Calculated properties

1. tetragonal InKSb$_{2}$ (P4$_{2}$/mnm, no. 136): r2SCAN+rVV10 volume 36.4 Å³ per atom
2. triclinic OsNi$_{3}$As$_{4}$Se$_{4}$ (P1, no. 1), (100) face, treated as non-magnetic: r²SCAN surface energy 0.54 J/m²
3. cubic AlRu$_{2}$Sc (Fm$\bar{3}$m, no. 225): r²SCAN density 7.72 g/cm³, energy above competing phases 35 meV/atom, cohesive energy 5.65 eV/atom, states at Fermi level 0.99 per eV per atom
4. PbY8Ta3O21 (C2), (100) surface: r²SCAN surface energy 1.61 J/m²